First-principles data

Formula & Space group & Functional & Enthalpy of formation [eV per atom] \\
\hline
CoZn & P4/mmm & r²SCAN & 0.01 \\
Ni-Zn compound Ni3Zn5 & Cmmm & r²SCAN & -0.20 \\